First-principles data

rhombohedral Li2SbNbO6 (R-3, rhombohedral) ([0001] axis strained uniaxially by -0.75%) was studied in MACE-MPA-0 (machine-learned potential) (remark: without LO-TO splitting), where its highest optical phonon frequency at Γ equals 806 cm^-1. MnFeCo3Ni3 (P-4m2) was studied in MEAM (force field) (remark: without LO-TO splitting), where its highest optical phonon frequency at Γ equals 298 cm^-1. Within MACE-MPA-0 (machine-learned potential), tetragonal FeIr2Ni4Ge (P4/mmm, tetragonal) (remark: without LO-TO splitting) is found to have a highest optical phonon frequency at Γ of 240 cm^-1. Within PBE+D3, orthorhombic SnSiO4 (Cmmm, orthorhombic) (remark: without LO-TO splitting) is found to have a highest optical phonon frequency at Γ of 803 cm^-1. Within PET-OMat-S (machine-learned potential), orthorhombic Cd3Hg3Zn2Se8 (Cmm2, orthorhombic) (+2.4% (001) biaxial strain) (remark: without LO-TO splitting) is found to have a highest optical phonon frequency at Γ of 185 cm^-1. monoclinic RuPdIr2Ge4 (Pm, monoclinic) was studied in SevenNet-0 (machine-learned potential) (remark: doubtful: it relaxed to a cell whose proportions differ from the given one's by over 8%; without LO-TO splitting), where its highest optical phonon frequency at Γ equals 214 cm^-1. Within rev-vdW-DF2, ZnSnO2 (P4/nmm) (remark: without LO-TO splitting) is found to have a highest optical phonon frequency at Γ of 562 cm^-1. Within PET-MAD-S 1.6 (machine-learned potential), rhombohedral Hg2PF (R3m, rhombohedral) (remark: without LO-TO splitting) is found to have a highest optical phonon frequency at Γ of 294 cm^-1.